Simulation summary

According to transition-state theory on rev-vdW-DF2//r2SCAN+rVV10, bis(cyclopentadienyl)dimethylhafnium adsorbed on a full inhibitor layer of trimethoxy(propyl)silane (bound by Si(nPr)(OMe)3 + H* → SiC5H13O2* + CH4O; 2.8 per nm²), less one molecule per cell, on amorphous SiO2 surface bearing 4.1 OH groups per nm² (1.45 nm² cell, gas at 10 Pa) (remark: not checked against measurements; one patch of a glass that a learned potential made; the slab has a lower form; with estimated vibrations) has a log10 θeq of the intact molecule at 250 °C, neglecting reactions of -7.9.